CrB-type ZrSi was studied in LAK, where its average DOS within approximately ±0.2 eV of the Fermi level equals 0.262 states/eV per atom and its average electron speed at the Fermi level equals 5.161 10⁵ m/s.
Within vdW-DF, orthorhombic TaW2Ti (Imm2, No. 44) is found to have an average DOS within approximately ±0.4 eV of the Fermi level of 0.920 states/eV per atom.
Within PET-OMAD-S (machine-learned potential), rhombohedral ordered Mg0.5Zn0.5CN2 (R-3m, No. 166) (2:2 superlattice) is found to have a mean atomic volume of 10.7 Å³/atom.
monoclinic YO2 (C2/m, No. 12) was studied in PBEsol, where its E_form equals -3.06 eV/atom.